[PBE+rVV10L] TiVO4 (Pc): computed band gap = 0.00 eV
[GGA-PBE] GeSi (Cm, #8), (010) facet, 7.9 Å film, hydrogen-capped: nucleus-to-nucleus film thickness excluding hydrogen atoms = 5.946 Å, minimum interatomic distance excluding H atoms = 2.355 Å
[AM05] AlCu2GaO4 (P-3m1, #164), neutral O vacancy (next to 3 Al and 1 Cu), 32-atom cell, from the pure elements (remark: doubtful: it includes the strain energy of another functional's geometry): ΔEf = 5.56 eV
[GGA-PBEsol] sodium thallide (NaTl), (001)-oriented slab, about 8 Å thick, with Mg for the outermost Na: average nearest-neighbor distance ⟨dNN⟩ = 3.158 Å, thickness between the outermost atoms = 5.982 Å, nearest-neighbour separation between a substitutional atom and the host film = 3.102 Å
[GGA-PBE] corundum-type titanium sesquioxide (R-3c, #167): unit-cell edge length a = 5.103 Å, lattice parameter c = 14.02 Å, volumetric mass density = 4.530 g/cm3, average nearest-neighbor distance ⟨dNN⟩ = 2.022 Å, minimum atomic pair distance r_min = 2.022 Å; vs measured: a = 5.16, c = 13.57 Å, density 4.53 g/cm³ (298 K)
[GGA-PBEsol] TaW (P2/m, #10), substitutional vanadium impurity at the Ta site (next to 2 Ta and 6 W), 1 in 16: DOS within ~0.4 eV of EF = 0.742 states/eV per atom
[GGA-PBE] B2 nickel monoaluminide (Pm-3m, #221), (110) facet, 8.1 Å film: DOS within ~0.2 eV of EF = 0.497 states/eV per atom
[RPBE] Zr3TiN2 (Amm2), neutral Zr vacancy (site 1 of 2), 24-atom cell: DOS within ~0.4 eV of EF = 0.636 states/eV per atom
[GGA-PBEsol] Y2GaAlN4 (Cm), (010) surface, 8.7 Å film: E_surf = 0.82 J m⁻²
[GGA-PBE] MoNbReS6 (Cm, #8), 2D form, 3 layers: electron effective mass m* = 0.69 m_e
[GGA-PBEsol] Bi2AlFeO6 (R3), Cd substituting for Fe, 1 in 4 (remark: not the ground state): unit-cell edge length a = 5.515 Å, lattice parameter c = 13.57 Å, average nearest-neighbor distance at the 6-coordinate dopant site = 2.245 Å, relative change in volume per atom = 1.631 %
[GGA-PBE] O3Sn2Zn, neutral O vacancy (next to 1 Sn and 3 Zn) in a sheet, 36-atom cell: thickness between the outermost atoms = 3.918 Å, average outward displacement of the defect's nearest neighbors = -0.047 Å, maximum atomic displacement in the host lattice = 1.097 Å
[MS2] Ta2TiCN2 (Pm), B substituting for C, 25% B: DOS within ~0.4 eV of EF = 0.392 states/eV per atom
[vdW-DF-cx] tantalum(IV) sulfide (TaS2) (R-3m, #166): DOS within ~0.2 eV of EF = 0.490 states/eV per atom
[PET-OMat-S (machine-learned potential)] GeN4Si2 (P21/m, #11), (010) facet, 4.5 Å film: E_surf = 2.50 J m⁻²
[MACE-MPA-0+D3(BJ) (machine-learned potential)] CdMg2O4Zn (R3m, #160): lowest zone-center optical phonon frequency (negative if imaginary) = 95.77 1/cm